Task: estimate the r2SCAN+D3(BJ) result for an atomically thin sheet of orthorhombic Cu₂SO₄ (Fddd) (number of layers: 2).
Answer: electron affinity 3.28 eV

Q: What does DFT (PBEsol) give for tetragonal RbKBrI(110) (P4/mmm) (14.1 Å thin film)?
A: The electron affinity is 1.88 eV.

Q: What does HSEsol give for wurtzite SiC(11-20) (H-terminated 10.8 Å slab)?
A: The electron affinity is 2.05 eV.

Task: estimate the HSE06 hybrid DFT result for a sheet of MnBr2.
Answer: electron affinity 3.23 eV

Task: estimate the MS2 result for rock salt CsCl(110) (Fm-3m) (12.2 Å thin film).
Answer: electron affinity 0.87 eV

Q: What does rev-vdW-DF2 give for an atomically thin sheet of monoclinic AgCrP₂Se₆ (C2) (layer count 1)?
A: The electron affinity is 4.66 eV.

Task: estimate the HSE06@PBE result for a sheet of beta-MgCl2 (P-3m1) (1 layer).
Answer: electron affinity 1.75 eV

Q: What does HSE06@PBE give for 6H-ZnS(10-10) (P6₃mc) (10.9 Å thin film)?
A: The electron affinity is 3.77 eV.
Experiment gives ZnS (cubic, F-43m) an electron affinity of 3.9 eV (298 K).

Q: What does HSE06 hybrid DFT give for a film with its surfaces parallel to the (11-20) planes of Sr₂NF (~8 Å thick ({110} of the parent cubic lattice))?
A: The electron affinity is 1.61 eV.

Task: estimate the DFT (PBEsol) result for zinc blende AlP(110) (5.8 Å thin film).
Answer: electron affinity 5.26 eV

Q: What does DFT (PBE) give for monoclinic Sc₂O₃(100) (17.2 Å thin film)?
A: The electron affinity is 2.29 eV.

Q: What does HSEsol give for beta-BeO(100) (11.5 Å thin film)?
A: The electron affinity is 0.96 eV.
In the lab, BeO (P63mc) shows an electron affinity of 1.5 eV.

Task: estimate the r2SCAN meta-GGA result for trigonal Ga₃P₂As(11-20) (P3m1) (3.9 Å thin film).
Answer: electron affinity 3.66 eV

Task: estimate the DFT (PBEsol) result for the (100) surface of SrCu2S2 (I4/mmm) (11.2 Å film).
Answer: electron affinity 3.50 eV

Task: estimate the DFT (PBEsol) result for the (010) surface of YSc3InN5 (Imm2) (6.9 Å film).
Answer: electron affinity 3.14 eV

Task: estimate the AM05 result for monoclinic Ge₂NPO(010) (Cc) (12.4 Å thin film).
Answer: electron affinity 4.14 eV

Q: What does DFT (PBE) give for the (11-20) surface of Pb2SnS2Se (P3m1) (8.5 Å film)?
A: The electron affinity is 3.36 eV.

Task: estimate the DFT (PBE) result for an atomically thin sheet of VCrBr₃Cl₃ (remark: doubtful).
Answer: electron affinity 5.49 eV

Q: What does DFT (PBE) give for rhombohedral LaGaO₃(11-20) (5.6 Å thin film)?
A: The electron affinity is 2.92 eV.

Q: What does DFT-LDA give for a sheet of 2H-SnS2 (P-3m1) (1 layer)?
A: The electron affinity is 5.37 eV.
Experimentally, SnS2 (P-3m1) has an electron affinity of 4.16 eV (single crystal, 300 K, slight surface contamination, possible band bending, XPS and IPES).

Task: estimate the DFT (PBEsol) result for a (001) film of GeO2 (about 7 Å thick, with Sn for the outermost Ge).
Answer: electron affinity 5.52 eV

Q: What does DFT (PBE) give for tetragonal BaSrTiO₄(100) (I4mm) (7.9 Å thin film)?
A: The electron affinity is 1.32 eV.

Q: What does DFT (PBE) give for the (110) surface of ZnTe (F-43m) (4.4 Å film)?
A: The electron affinity is 3.07 eV.
In experiments on ZnTe (F-43m), the electron affinity is 3.5 eV (approximate value).

Q: What does r2SCAN+rVV10 give for an atomically thin sheet of tetragonal Li₄OI₂ (I4/mmm) (layer count 1)?
A: The electron affinity is 1.12 eV.

Q: What does DFT (PBE) give for the (001) surface plane of zabuyelite (Li₂CO₃) (8.7 Å thin film)?
A: The electron affinity is 1.01 eV.

Q: What does r2SCAN meta-GGA give for monoclinic Al₆As₅P(010) (Cm) (18.1 Å thin film)?
A: The electron affinity is 4.32 eV.

Q: What does r2SCAN+rVV10 give for an atomically thin sheet of rhombohedral GeSb₂Se₄ (R3m) (layer count 1) (remark: doubtful)?
A: The electron affinity is 4.71 eV.

Task: estimate the WC result for orthorhombic BiSbSe₃(100) (Pnma) (11.6 Å thin film).
Answer: electron affinity 4.31 eV

Q: What does PBE+D4 give for CuPt-ordered In₂PAs(11-20) (8.4 Å thin film)?
A: The electron affinity is 3.94 eV.

Task: estimate the PBEsol+D3(BJ) result for a sheet of GaSe (P-6m2) (1 layer).
Answer: electron affinity 3.97 eV
Experiment gives GaSe (phase not stated) an electron affinity of 3.35 eV.

Q: What does DFT (PBEsol) give for the (10-10) surface of PbCdS2 (R-3m) (3.5 Å film)?
A: The electron affinity is 3.76 eV.

Q: What does DFT (PBEsol) give for alpha-cristobalite SiO₂(100) (10.1 Å thin film)?
A: The electron affinity is 4.77 eV.
Experiment gives SiO2 (amorphous) an electron affinity of 0.9 eV (298 K).